First-principles data

Formula, Symmetry, System, Method, Remark, Result
the reaction Ni(CH2CHCH2)(Cp)* → Ni(cyclo[CCHCHCHCH])(CH2CHCH2)* + H* on Al/Ni-terminated NiAl(110) precovered with 3.2 I per nm², -, 0.94 nm² cell, RPBE//rev-vdW-DF2, "the layer rearranges into a higher form than its reference, and a lower one may exist", reverse activation barrier from the separately adsorbed products 0.60 eV
"TiN(111) with 1 ML O on the next N sites, H on 1/3 of the O, and adsorbed C2H6", -, "adsorbed without dissociation, 1.08/nm²", r2SCAN+rVV10, an idealized termination, adsorption-induced deformation energy of the surface 0.00 eV; adsorbate contribution to the deformation energy 0.01 eV; interaction energy between the distorted adsorbate and distorted surface -0.30 eV; change in nonlocal dispersion energy on adsorption -0.18 eV
the aqueous reaction HF + SiF2(GeH3)2 → SiF3(GeH3) + GeH4, -, "undissociated molecules at 1 mol/L in pure water, no explicit solvent", LC-ωPBE-D3(BJ)/SMD//B3LYP-D4, checked against only a few measurements; the continuum hydrates HF too weakly, change in Gibbs energy on reaction at 25 °C -129.9 kJ mol⁻¹
alpha-Al2O3, "R-3c, #167", "O–O defect pair (O_i–O_i), charge +2, spin 1, about C1 symmetry, nucleus: O with 1 O at 1.38 Å and 2 Al at 1.83 to 1.87 Å, 3.19 Å from the atom with the most spin", DD-PBE0 on HSE06 geometries, -, ¹⁷O isotropic hyperfine coupling constant -1.11 MHz; electron–nuclear dipolar coupling constant T for ¹⁷O (A∥ = A_iso + 2T) -6.41 MHz; oxygen-17 quadrupole coupling constant (QCC) -19.1 MHz; atomic spin population (Voronoi partitioning) 0.040 electrons